DFT results

trigonal V$_{2}$SrF$_{6}$ [No. 162], at 300 kelvin by r²SCAN+U → phonon frequency below which 50% of the heat is carried for a grain size of 100 nm 66 cm⁻¹, phonon frequency below which 90% of the heat is carried for a grain size of 100 nm 160 cm⁻¹
monoclinic Pd$_{2}$GeO$_{6}$ [No. 12], at 300 kelvin by r²SCAN+rVV10 → phonon frequency below which 50% of the heat is carried for a grain size of 100 nm 136 cm⁻¹, phonon frequency below which 90% of the heat is carried for a grain size of 100 nm 261 cm⁻¹
Ge2ON2 [Imm2], at 600 K by DFT-r2SCAN → phonon frequency below which 50% of the heat is carried for a grain size of 100 nm 124 cm⁻¹, phonon frequency below which 90% of the heat is carried for a grain size of 100 nm 268 cm⁻¹
hexagonal diamond Si [P63/mmc], at 600 K by DFT-r2SCAN → phonon frequency below which 50% of the heat is carried for a grain size of 100 nm 163 cm⁻¹, phonon frequency below which 90% of the heat is carried for a grain size of 100 nm 336 cm⁻¹
Ca4As2S [I-42d], at 300 K by DFT-r2SCAN → phonon frequency below which 50% of the heat is carried for a grain size of 100 nm 72 cm⁻¹, phonon frequency below which 90% of the heat is carried for a grain size of 100 nm 183 cm⁻¹
tetragonal Ga$_{2}$Ba$_{4}$Te$_{2}$S$_{5}$ [No. 127], at 600 kelvin by r²SCAN+rVV10 → phonon frequency below which 50% of the heat is carried for a grain size of 100 nm 39 cm⁻¹, phonon frequency below which 90% of the heat is carried for a grain size of 100 nm 88 cm⁻¹
tetragonal La$_{2}$SeSF$_{2}$ [No. 99], at 600 kelvin by DFT-r2SCAN → phonon frequency below which 50% of the heat is carried for a grain size of 100 nm 65 cm⁻¹, phonon frequency below which 90% of the heat is carried for a grain size of 100 nm 159 cm⁻¹
orthorhombic CsIO$_{3}$ [No. 31], at 300 kelvin by DFT-r2SCAN → phonon frequency below which 50% of the heat is carried for a grain size of 100 nm 40 cm⁻¹, phonon frequency below which 90% of the heat is carried for a grain size of 100 nm 93 cm⁻¹
orthorhombic La$_{2}$OTe$_{2}$ [No. 72], at 300 kelvin by r²SCAN+rVV10 → phonon frequency below which 50% of the heat is carried for a grain size of 100 nm 51 cm⁻¹, phonon frequency below which 90% of the heat is carried for a grain size of 100 nm 130 cm⁻¹
CuAu-ordered AlGaN$_{2}$ [No. 115], at 600 kelvin by DFT-r2SCAN → phonon frequency below which 50% of the heat is carried for a grain size of 100 nm 170 cm⁻¹, phonon frequency below which 90% of the heat is carried for a grain size of 100 nm 348 cm⁻¹
orthorhombic MgSr$_{3}$GeN$_{4}$ [No. 52], at 600 kelvin by DFT-r2SCAN → phonon frequency below which 50% of the heat is carried for a grain size of 100 nm 59 cm⁻¹, phonon frequency below which 90% of the heat is carried for a grain size of 100 nm 312 cm⁻¹
orthorhombic Bi$_{2}$MgCaBa [No. 36], at 600 kelvin by r²SCAN+rVV10 → phonon frequency below which 50% of the heat is carried for a grain size of 100 nm 40 cm⁻¹, phonon frequency below which 90% of the heat is carried for a grain size of 100 nm 84 cm⁻¹